rev-vdW-DF2//r2SCAN+rVV10 run on Si(100) 2×1 with both atoms of every dimer bearing one F, etch step (*Ge)2SiF2 + HF(g) → (*Ge)SiF3 + *GeH (HF breaking the Si-Ge back bond; once the site has reacted with 1 F2; Ge in place of two of the site's Si neighbours), 1.18 nm² cell (remark: not checked against measurements) finished: pre-reaction adsorption energy, negative for a bound state = -0.28 eV, reaction energy referenced to the separated reactants = -0.97 eV
GGA-PBEsol run on cubic indium monophosphide (InP) in F-43m, in biaxial tension in (100), equal strains in the plane, free along its normal finished: true stress averaged over the two in-plane directions at ε_biax = 12% = 7.37 GPa, true stress averaged over the two in-plane directions at ε_biax = 14% = 8.11 GPa, true stress averaged over the two in-plane directions at ε_biax = 16% = 8.59 GPa, true stress averaged over the two in-plane directions at ε_biax = 18% = 8.72 GPa, true stress averaged over the two in-plane directions at ε_biax = 19% = 8.52 GPa, true stress averaged over the two in-plane directions at ε_biax = 20% = 7.53 GPa
rev-vdW-DF2 run on cyclo-CH(SiCl2)CHCHCHCH_ads at the Ni/Si-terminated NiSi(111) surface (remark: this method missed its lab check) finished: energy of formation from HCl(g), SiH4(g), CH4(g) and H2(g) = 1.89 eV
r2SCAN+rVV10//rev-vdW-DF2 run on atomic O adsorbed on Mo(110) precovered with 1.7 PhEt per nm², 1.75 nm² cell, PhEt: ethylbenzene (remark: the same calculation in rev-vdW-DF2 missed its lab check on clean surfaces; the search may have missed a lower arrangement of the layer) finished: formation energy w.r.t. H2O(g) + H2(g) = -1.98 eV
PBE0-D3(BJ) run on gaseous SiH2I2 finished: d(Si-H), centre to ligand = 1.477 Å, d(Si-I), centre to ligand = 2.431 Å, q(Si) of the central atom, IAO = 0.50 e, q(Si) of the central atom from Bader analysis = 2.46 e
ωB97M-V/SMD//B3LYP-D4 run on aqueous MoO2(OH)-OMoO2OH + HF2⁻ reaction (Mo–O cleavage, MoO3 cluster model), 3 further explicit waters, etchant at 1 mol/L, a path on which the metal first binds the new group (remark: this method missed its lab check; includes the metal's uptake of water; the metal may hold too few waters; forms with a further bridge, which can be much lower, were left out) finished: Gibbs free energy of association of the separated reactants into the reactant complex at 25 °C = -4.6 kJ mol⁻¹, first transition-state free energy with respect to infinitely separated reactants (molybdenum–fluorine bond formation and hydrogen transfer, 25 °C) = 8.8 kJ mol⁻¹, Gibbs free energy of the first intermediate (bond intact, new non-water ligand on the metal) relative to the separated reactants at 25 °C = -22.0 kJ mol⁻¹, free energy of the Mo–F bond-forming/H-transfer transition state TS2 at 25 °C relative to the reactants at infinite separation = -12.9 kJ mol⁻¹, free energy of intermediate 2, with the bond unbroken and a new non-aqua ligand on the metal centre, relative to the isolated reactants at 25 °C = -40.4 kJ mol⁻¹, ΔGPC relative to isolated reactants (T = 25 °C) = 1.9 kJ mol⁻¹
ωB97X-D3(BJ) run on gaseous IrOBr2⁺, singlet, cation of: dibromooxoiridium finished: Hirshfeld charge on Ir = 0.58 e, Hirshfeld charge on O = 0.01 e, partial charge per Br atom (Hirshfeld) = 0.21 e
ωB97M-V//ωB97X-D3(BJ) run on dissociation of an isolated BCl(NH2) molecule into B(NH2) and Cl⁻ upon capture of a free electron (remark: not checked against measurements) finished: thermodynamic threshold energy at 0 K = 0.04 eV
HSE06-D3//r2SCAN+rVV10 run on MoO2Cl2 adsorbed on fluorinated monoclinic HfO2(001), with 7.6 bridging F per nm², coverage 0.95 per nm², intact (remark: not checked against measurements; partly dissociated, with a bond stretched by over 18%; one of several forms of this termination; the surface is metastable, as it has a lower form) finished: ΔE_ads (negative means binding) = -2.28 eV
r2SCAN+rVV10 run on hydrogenated amorphous silicon nitride (SiN:H) with 20% H (modelled as Si44N62H26), one Ar atom, at one cell's lowest site, centred 2.16 Å from the nearest atom of the undisturbed glass, closest contact Ar to H 2.31 Å (remark: not checked against measurements; the glass is a bond-switching model) finished: E_sol (vs. free gas, < 0 if bound) = 0.42 eV, ZPE correction to the solution energy = 0.02 eV
r2SCAN+rVV10 run on β-Si3N4(0001) with NH2 and NH coverages of 6.0 and 6.0 nm⁻², band of the N-H stretch of hydrogen-bonded NH bonded to two Si (the lower in wavenumber of 2 such; one mode per cell) at the reacting site after the step N-H* + SiMe3Cl → N-SiMe2Cl* + CH4, 1.5 nm² cell (remark: such values missed their lab check in r2SCAN+rVV10; the product may have lower forms) finished: harmonic vibrational frequency = 3161 1/cm, harmonic wavenumber ν̃ of the deuterated analogue (D instead of H) = 2310 1/cm
r2SCAN on r2SCAN+rVV10 geometries run on a-SiO2 with OH coverage of 4.1 nm⁻², Cl atom (bonded to Ga; one of 3 alike) of intact adsorbed GaCl3, coverage 0.69 per nm² (remark: one small patch, and a learned potential made the glass; the surface is metastable, as it has a lower form) finished: ground-state partial charge on Cl from Bader analysis = -0.57 e, Cl Bader charge (core-hole state, incl. hole charge) = 0.14 e, Bader electrons gained by the adsorbate upon core-hole creation (overestimates the charge transfer) = 0.08, spread of the Cl 2p3/2 initial-state shifts across like atoms (highest minus lowest) = 0.43 eV
scalar-relativistic r2SCAN run on free pair of neutral manganese and antimony atoms, lowest electronic state found, the interaction energy over the bare nuclei's repulsion (remark: not checked against measurements) finished: Coulomb screening factor for atoms 1.3 Å apart = 0.00327, Coulomb screening factor for atoms 1.4 Å apart = 0.00227, Coulomb screening factor for atoms 1.5 Å apart = 0.00158, Coulomb screening factor for atoms 1.6 Å apart = 0.00108, Coulomb screening factor for atoms 1.8 Å apart = 0.000415, Coulomb screening factor for atoms 2 Å apart = 5.76e-05
r²SCAN run on amorphous gallium zinc oxide with an atomic Ga:Zn ratio of 2:1, Ga atom (bonded to 4 O and 1 H; to 5 O without the defect; 1.83 Å from the defect) at an O vacancy holding two H (charge +2; as one H on metal and a hydroxyl; the missing O was bonded to 3 Ga; nearest metals Ga at 1.6 Å, Ga at 2.0 Å, Ga at 2.3 Å, Zn at 3.1 Å and Ga at 3.2 Å) (remark: such values missed their lab check; a learned potential made the glass) finished: C_Q (e²qQ/h) of ⁷¹Ga = 21.9 MHz, quadrupolar asymmetry parameter ηQ = 0.14
r2SCAN+rVV10//rev-vdW-DF2 run on Pt(acac) adsorbed on Si-terminated PtSi(011) (axes b < a < c), acac: acetylacetonate (remark: the same calculation in rev-vdW-DF2 missed its lab check) finished: reaction energy to form it from solid platinum and gaseous CH4, H2O and H2 = 3.74 eV
GGA-PBEsol run on single tantalum atom adsorbed on the silicon-terminated (211) face of Ta2Si in the CuAl2 structure, top atoms shifted to the lowest form found in the cut's own cell (remark: not checked against measurements; this form of the face wouldn't be stable in equilibrium) finished: E_f^eff at 300 °C (relative to stoichiometric bulk) = 0.71 eV
rev-vdW-DF2 run on CH3C(CH2)NH2 on Ni-terminated δ-Ni2Si(100), indexed with b < a < c (remark: this method missed its lab check) finished: binding energy to the surface (negative if bound) = -1.89 eV, energy of formation from CH4(g), NH3(g) and H2(g) = 1.35 eV
ωB97M(2)//PBE0-D3(BJ) run on gas-phase reaction MoCl4(OH) → MoCl3(OH) + Cl finished: bond dissociation enthalpy, ΔH_298 = 221.7 kJ mol⁻¹
ωB97X-D3(BJ) run on gaseous Ti(C5Me5), name: (pentamethylcyclopentadienyl)titanium (remark: a ground state's spin is unsure) finished: shortest central atom–ligand distance d(Ti–C) = 2.318 Å, max. central atom-ligand distance d(Ti-C) = 2.379 Å
RPBE-D3(0) on r2SCAN+rVV10 geometries run on one Ne atom on free-standing graphene with a six-atom hole (one ring), at the transition state for passing through finished: size of the largest atomic moment that opposes the main one (in its PAW sphere) = 0.53 μB, size of the largest atomic moment (in its PAW sphere) = 0.53 μB
RPBE on r2SCAN geometries run on cubic iridium (Ir) in Fm-3m, vacancy-mediated migration of titanium, on Ir's site, paired with a vacancy of Ir (remark: the same calculation in r2SCAN missed its lab check on differences between solutes; a lower, disordered structure isn't counted) finished: diffusion activation energy at the equilibrium vacancy concentration = 4.04 eV, activation energy of diffusion at a fixed vacancy concentration = 2.56 eV
HSE06-D3(BJ)//r2SCAN+rVV10 run on otherwise clean GaN(10-10), strained by −3.0% in its plane, reaction CH3* + H* → CH4(g) (recombinative desorption) at two bonded surface atoms (Ga-CH3 and N-H), 1.24 nm² cell (remark: not checked against measurements) finished: reaction energy including product desorption = 1.83 eV, ΔE_rxn (adsorbed products, before desorption) = 1.52 eV, energy required to desorb the gaseous product = 0.31 eV
r2SCAN+rVV10 run on clean Ru(0001), reaction HfCp(NMe2)3 → C11H22HfN3* + H* (by C-H scission; HfCp(NMe2)3 = (cyclopentadienyl)tris(dimethylamido)hafnium) at a full inhibitor layer of pyridine (bound by pyridine → pyridine*; 2.5 per nm²), 1.57 nm² cell (remark: not checked against measurements; an unconfirmed saddle) finished: energy of the transition state with respect to the separated reactants = 0.13 eV, activation barrier from the adsorbed state = 1.13 eV, inhibitor-induced shift in transition-state energy (inhibited minus uninhibited surface, each at its best site) = 3.18 eV
non-spin-polarized r2SCAN+rVV10//rev-vdW-DF2 run on the reaction AlH2(Cp)* → AlH2* + (Cp)* on Al3Ti(110) (remark: the same calculation in rev-vdW-DF2 missed its lab check; these minima needn't be the lowest) finished: forward energy barrier measured from the nearest reactant-side minimum along the reaction path = 0.872 eV, intrinsic reverse barrier from the local minimum adjoining the transition state on the product side = 0.267 eV
LAK on r2SCAN geometries run on amorphous indium gallium zinc oxide with an atomic ratio of In:Ga:Zn = 2:2:1, O atom (bonded to 3 In and 1 Zn; 3.46 Å from the defect) at interstitial H (charge -1; as a hydroxyl; nearest metals Zn at 2.6 Å, In at 2.7 Å, In at 2.8 Å, In at 3.0 Å and Ga at 3.2 Å) (remark: such values missed their lab check; a learned potential made the glass; metals trap two of the electrons, and in HSE06 such forms are almost never as stable as charge +1; includes a lasting rearrangement of the glass) finished: electric quadrupole coupling constant C_Q of the O-17 nucleus = -3.38 MHz
rev-vdW-DF2 run on *SiHN(CH3)2 → *SiN(CH3)2 + *H on Mo5Si3(110) (Si-terminated) finished: TS Si···H distance (bond cleavage) = 2.96 Å, magnitude of the imaginary vibrational wavenumber at the saddle point, slab kept rigid = 598 1/cm, net Bader charge of the adsorbate at the transition state = -0.48 e, zero-point energy correction to the forward activation energy = -0.06 eV
r2SCAN+rVV10 run on polar orthorhombic (Pca21) ZrO2 with In on 3.12% of the cation sites and Nb on 3.12% of the cation sites, stress-free, one quasi-random Zr30InNbO64 cell, single domain, axis 1 the long one and 3 along the polarization as counted from fluorite (remark: not checked against measurements) finished: elastic stiffness constant C44 = 86 GPa, elastic stiffness constant C55 = 87 GPa, elastic stiffness constant C66 = 124 GPa
LAK on r2SCAN geometries run on amorphous indium gallium zinc oxide with an atomic ratio of In:Ga:Zn = 3:1:1, O atom (bonded to 2 In, 1 Ga and 1 Zn at 1.99 to 2.18 Å), defect-free, quenched sample 1 (remark: such values missed their lab check; a learned potential made the glass) finished: electric quadrupole coupling constant C_Q of the O-17 nucleus = 2.16 MHz
DD-PBE0 run on self-trapped holes (a peroxide at charge +2) in amorphous InGaZnO4 (cooled at 3 K/ps), on atoms within a few Å of an O site at the top of the valence band, originally bonded to Ga at 1.82 Å, Zn at 1.89 Å, Zn at 1.90 Å (remark: a learned potential made the glass; not checked against measurements, and a related check on crystals missed; a single hole may be bound too weakly; one site in one model; includes a lasting rearrangement of the glass) finished: (2+/+) charge transition level below the CBM = 1.89 eV, (+/0) charge transition level below the CBM = 2.37 eV, (2+/+) charge transition level above the VBM = 1.79 eV, (+/0) charge transition level above the VBM = 1.31 eV
r²SCAN run on NbAs in I41md, free-standing 2.36 nm thick (001) film, 16 atomic layers, unlike faces with the top one Nb-terminated (remark: magnetic here, unlike the bulk, perhaps spuriously) finished: highest atom-resolved magnetic moment = 1.23 μ_B, lowest site magnetic moment (largest moment taken as positive) = -0.05 μ_B, sum of local magnetic moments per 16-atom cell = 1.24 μ_B
HSE run on polar orthorhombic (space group No. 29) ZrO2 co-substituted with Y (12.5% of cation sites) and Ge (6.25% of cation sites) plus compensating O-site vacancies (3.12% of O sites), stress-free, one quasi-random Zr26Y4Ge2O62 cell, single domain, axis 1 the long one and 3 along the polarization as counted from fluorite (remark: not checked against measurements; the polar phase is strongly distorted) finished: elastic stiffness constant C44 = 58 GPa, elastic stiffness constant C55 = 56 GPa, elastic stiffness constant C66 = 84 GPa
ωB97M-V/SMD//B3LYP-D4 run on aqueous oxidation of the Si-C bond of Si(OSiH3)3-CH3 (a cluster model of a low-k organosilicate) by H2O2 with F⁻, 3 further explicit waters, etchant at 1 mol/L, its parts already together, multistep oxidation (remark: this method missed its lab check) finished: activation free energy at 25 °C (largest rise from the reactants or any earlier minimum) = 157.9 kJ mol⁻¹, decadic logarithm of the Eyring–Polanyi rate per bond in s⁻¹ at 25 °C with the pre-formed etchant complex at 1 mol dm⁻³ = -14.9